{"formula": "H-covered Si(110)", "case": "reaction GaCl3(g) + H* → GaCl2* + HCl(g) (exchange with a surface group; the two bonds swap partners) at a surface Si atom, 1.25 nm² cell", "xc": "r²SCAN+rVV10", "remark": "not checked against measurements", "E_ads before reaction (negative = bound) [eV]": -0.59}
{"formula": "α-cristobalite SiO2(101) with 4.9 single silanols per nm²", "case": "reaction O-Ru(C5H5)* + H2O → O-Ru(OH)* + CpH (co-reactant's ligand exchange; following O-H* + RuCp2 → O-Ru(C5H5)* + CpH; the grafted Ru is bonded to one O and one OH of the surface), 1.63 nm² cell", "xc": "HSE06-D3(BJ)//r²SCAN+rVV10", "remark": "not checked against measurements", "E_ads before reaction (negative = bound) [eV]": -0.95, "reaction energy from separated reactants to separated products [eV]": 2.34, "energy of the adsorbed products relative to the separated reactants, before desorption [eV]": 0.23, "desorption energy of the gas-phase product [eV]": 2.11}